{"compound": "monoclinic hafnium oxide", "system": "F atom occupying an O lattice site paired with a Sn atom occupying a Hf lattice site, charge +1, on the O site with 3 Hf at 2.04 to 2.14 Å, atom: F with 2 Hf at 2.13 to 2.16 Å, 1 Sn at 2.35 Å and 4 O at 2.50 to 2.72 Å, part of the defect", "method": "r2SCAN ΔSCF", "remark": "such values missed their lab check, which had only other elements", "F 1s binding energy minus that of fluorine substituting for oxygen in charge state +1 [eV]": -0.22, "initial-state contribution to the F 1s core-level shift relative to substitutional F on the O site in charge state +1 [eV]": -0.17, "F 1s XPS shift due to final-state effects (referenced to fluorine substituting for oxygen in the +1 charge state) [eV]": -0.05}
{"compound": "dehydrated a-SiO2 surface carrying free OH groups (1.4 per nm²) alongside strained, exposed Si atoms", "system": "F atom (in C2F3O2; bonded to C; one of 3 alike) of reacted CF3COOH (split into C2F3O2 (on Si) and H (on O)), areal coverage of 0.69 per square nanometer", "method": "HSE06 ΔSCF on r2SCAN+rVV10 geometries", "remark": "not checked against measurements; one small patch, and a learned potential made the glass; the surface is metastable, as it has a lower form; other products may be lower", "ΔEB(F 1s) relative to C-bonded F in CF3COOH gas [eV]": -0.39}
{"compound": "bare non-crystalline InGaZnO4", "system": "F atom (bonded to Mo; one of 4 alike) of intact adsorbed MoF6, areal coverage of 0.86 per square nanometer", "method": "PBEsol ΔSCF on r2SCAN+rVV10 geometries", "remark": "not checked against measurements; one small patch, and a learned potential made the glass; partly dissociated, with a bond stretched by over 18%; a bond of the surface opens; less sure, as electrons probably drifted into a level that the hole pulls down", "ΔEB(F 1s) relative to Mo-bonded F in MoF6 gas [eV]": -2.13}
{"compound": "bare Mo(110) surface", "system": "F atom (bonded to 3 Mo of the surface; one of 3 alike) of the adsorbed product of the step WF4* → WF3* + F* (earlier: WF6 dissociates at its bond to F, then the fragment gives F to the face), areal coverage of 0.89 per square nanometer", "method": "r2SCAN ΔSCF on r2SCAN+rVV10 geometries", "remark": "not checked against measurements; the product may have lower forms", "F 1s binding energy shift relative to F bonded to W in gas-phase WF6 (work function of the adsorbate-free surface added) [eV]": -4.17, "initial-state term of ΔEB(F 1s) relative to F attached to W in WF6 gas, after adding the work function Φ of the adsorbate-free surface [eV]": -0.93, "final-state relaxation contribution to the F 1s chemical shift from fluorine bonded to tungsten in the free WF6 molecule, vacuum-referenced by adding the adsorbate-free surface's work function [eV]": -3.24}
{"compound": "bare TiSi2 (001) substrate (C54 phase)", "system": "F atom (in C4F5; bonded to C; F-C 1.36 Å; one of 4 alike) of reacted octafluorocyclobutane (split into F (on Ti), C4F5 (on Ti) and 2 × F (on Si and Ti)), areal coverage of 0.64 per square nanometer", "method": "RPBE ΔSCF on r2SCAN+rVV10 geometries", "remark": "not checked against measurements; the thin slab distorts; the surface is metastable, as it has a lower form; other products may be lower", "F 1s binding energy shift relative to F bonded to C in gas-phase C4F8 (work function of the adsorbate-free surface added) [eV]": -4.26}
{"compound": "hydroxylated alpha-phase Al2O3 (0001) with 15.3 × 10¹⁴ bridging OH groups per cm²", "system": "F atom (bonded to Sn; one of 2 alike) of intact adsorbed SnF4, areal coverage of 0.73 per square nanometer", "method": "PBEsol ΔSCF on r2SCAN+rVV10 geometries", "remark": "not checked against measurements; at best metastable, as a reacted form is lower; a bond of the surface opens", "ΔEB(F 1s) relative to Sn-bonded F in SnF4 gas [eV]": -4.72}
{"compound": "hydrogen-passivated Si(100)-2×1 surface with a single H on every dimer atom", "system": "F atom (in C4F5; bonded to C; F-C 1.36 Å) of reacted hexafluorobutadiene (split into C4F5 (on Si) and F (on Si)), areal coverage of 0.85 per square nanometer", "method": "PBEsol ΔSCF on r2SCAN+rVV10 geometries", "remark": "not checked against measurements; other products may be lower", "EB(F 1s) − EB(F 1s of gaseous C4F6, site bonded to C at 1.35 Å) [eV]": -1.96}
{"compound": "Ru(0001)-(2×2) with 0.25 ML of O in hcp sites", "system": "F atom (in FN; bonded to N) of reacted NF3 (split into FN (on Ru) and 2 × F (on Ru)), areal coverage of 0.99 per square nanometer", "method": "PBEsol ΔSCF on r2SCAN+rVV10 geometries", "remark": "not checked against measurements; other products may be lower", "F 1s binding energy shift relative to F bonded to N in gas-phase NF3 (work function of the adsorbate-free surface added) [eV]": -5.20}
{"compound": "NiAl(110) (clean surface)", "system": "F atom (bonded to Ti, and to Al of the surface; one of 3 alike) of intact adsorbed TiF4, areal coverage of 1.08 per square nanometer", "method": "PBEsol ΔSCF on r2SCAN+rVV10 geometries", "remark": "not checked against measurements", "F 1s binding energy shift relative to F bonded to Ti in gas-phase TiF4 (work function of the adsorbate-free surface added) [eV]": -2.83}